Computed values

Calculations on MgGeO₃ ilmenite with r²SCAN yield a clamped-ion dielectric permittivity ε(∞) of 3.38, a lowest zone-centre optical mode frequency of 204 1/cm, a top of the phonon spectrum at Γ with the LO–TO correction applied of 758 1/cm and an average polar-mode frequency ⟨ω⟩ of 381 1/cm. With r²SCAN, we obtain for YAgSe₂ (space group P4̄2₁m) a volume of 24.6 A^3/atom. Calculations on Cs₂BaCl₄ (space group I4̄2d) with r2SCAN+rVV10 yield a heat of formation of -2.60 eV per atom. Calculations on Ba2Sr2Ti3GeO12 (space group Pn-3m) with r²SCAN yield a ρ_calc of 5.87 g/cm^3, an energy relative to the most stable decomposition products of 35 meV atom⁻¹ and a cohesive energy Ec of 6.15 eV per atom. With GGA-PBE, we obtain for SnBr2Cl4 (space group C222) a ρ_calc of 2.16 g/cm^3, an energy relative to the most stable decomposition products of 18 meV atom⁻¹ and a cohesive energy Ec of 2.35 eV per atom. With r2SCAN, from the elastic constants, we obtain for PtGe₂O₆ (space group P4₂/mnm) a longitudinal sound velocity vl (polycrystalline average) of 7.18 km/s, a polycrystalline transverse sound velocity of 3.88 km/s and a ΘD (elastic) of 586 K. Calculations on BiSn₂Se₃Br (space group Cm) with r2SCAN+rVV10 yield a frequency of the lowest-lying optical mode of 41 1/cm and a top of the phonon spectrum at Γ with the LO–TO correction applied of 180 1/cm. With GW (G0W0 from r2SCAN), we obtain for rhombohedral perovskite CsGeBr₃ a calculated electronic band gap of 2.20 eV. With r2SCAN+rVV10, we obtain for NaAg₂BiF₆ (space group Fm3̄m) a heat of formation of -1.90 eV per atom. Calculations on BiPaO₄ (space group I4₁/amd) with r²SCAN yield a clamped-ion dielectric permittivity ε(∞) of 6.40, a lowest zone-centre optical mode frequency of 74 1/cm, a top of the phonon spectrum at Γ with the LO–TO correction applied of 633 1/cm and an average polar-mode frequency ⟨ω⟩ of 156 1/cm. Calculations on Ga₂Si₂O₇ (space group P1̄) with r²SCAN yield a net magnetic moment μ of 0.00 Bohr magnetons per atom. With r²SCAN, we obtain for Ti₆Cu₈Be₁₅ (space group Fm3̄m) a width of the hyperbolic energy window of 0.00 eV, a CIELAB chroma C*ab of 3, a CIELAB lightness of 80, an a* of 2, a b* of 2 and a minimum plasma energy over polarizations of 3.09 eV. Calculations on Ca3In2N4 (space group Pnnm) with r2SCAN, of the electrons alone, at long wavelengths yield a real part of the refractive index of 2.582 and a birefringence of 0.031. Calculations on CsBr3Cl2 (space group P63/mmc) with r2SCAN+rVV10 yield a ρ_calc of 3.50 g/cm^3 and a cohesive energy Ec of 2.14 eV per atom. With HSE, we obtain for SrGa₂SnO₆ (space group R3̄) a volume of 13.9 A^3/atom. Calculations on Nb₃Te (space group Pm3̄n) with r²SCAN yield a net magnetic moment μ of 0.00 Bohr magnetons per atom.